Task: estimate the MS-PBEl result for barium magnesium gold silicide (BaMg₂AuSi) (space group Fmm2, orthorhombic).
Answer: near-Fermi-level density of states (DOS, window half-width ≈ 0.4 eV) 0.407 states/eV per atom

Task: estimate the DFT-PBEsol result for the Bi_{Te} defect (next to 3 Ag and 1 Te) in Ag₂STe₂ (space group P-1, triclinic) (1 in 12).
Answer: near-Fermi-level density of states (DOS, window half-width ≈ 0.4 eV) 0.378 states/eV per atom

Task: estimate the MS-B86bl result for Zr5In (space group P-62m).
Answer: near-Fermi-level density of states (DOS, window half-width ≈ 0.4 eV) 0.992 states/eV per atom

Task: estimate the DFT (r2SCAN) result for the N_{O} defect (site 2 of 6) in molybdenum tungsten oxide (MoW₂O₈) (space group Amm2, orthorhombic) (6.25% N).
Answer: near-Fermi-level density of states (DOS, window half-width ≈ 0.4 eV) 0.189 states/eV per atom

Task: estimate the vdW-DF2 result for yttrium rhenium nickel silicide (Y₂Re₃NiSi₄) (space group P-4m2, tetragonal).
Answer: near-Fermi-level density of states (DOS, window half-width ≈ 0.4 eV) 0.627 states/eV per atom

Task: estimate the DFT-PBEsol result for the Al_{Sn} defect in TaSn₂ intermetallic (space group P3₁12, trigonal) (1 in 18).
Answer: near-Fermi-level density of states (DOS, window half-width ≈ 0.4 eV) 0.421 states/eV per atom

Q: What does r²SCAN+SOC give for the Si_{Ga} defect in Sc₂ZnGa intermetallic (space group P4/mmm, tetragonal) (1 in 8)?
A: The near-Fermi-level density of states (DOS, window half-width ≈ 0.4 eV) is 0.564 states/eV per atom.

Q: What does DFT (r2SCAN) give for PdTl2F5 (space group P4/mmm) (remark: doubtful: the k-mesh, or the interpolation on it, may be too coarse)?
A: The near-Fermi-level density of states (DOS, window half-width ≈ 0.4 eV) is 0.097 states/eV per atom.

Task: estimate the OFR2 result for Nb6IrNi (space group Pm-3).
Answer: near-Fermi-level density of states (DOS, window half-width ≈ 0.4 eV) 0.881 states/eV per atom

Q: What does hybrid DFT (HSE06) give for the S_{Te} defect (site 1 of 2) in SbSe₃Te₄Y₈ (space group R-3m, rhombohedral) (1 in 8)?
A: The near-Fermi-level density of states (DOS, window half-width ≈ 0.4 eV) is 0.373 states/eV per atom.

Q: What does hybrid DFT (HSE06) give for the neutral V_{Sn} defect (10-fold site) in Ni₃Sn₄ intermetallic (space group R-3m, rhombohedral) (28-atom cell)?
A: The near-Fermi-level density of states (DOS, window half-width ≈ 0.4 eV) is 0.339 states/eV per atom.

Task: estimate the r²SCAN+rVV10 result for the Sc_{Ti} defect (next to 8 Ru) in Ti₃Nb₂Ru₆Al intermetallic (space group Pmm2, orthorhombic) (1 in 6) (remark: doubtful: the average over energy may be far from the value at the Fermi level itself, and can even change the other way).
Answer: near-Fermi-level density of states (DOS, window half-width ≈ 0.4 eV) 0.324 states/eV per atom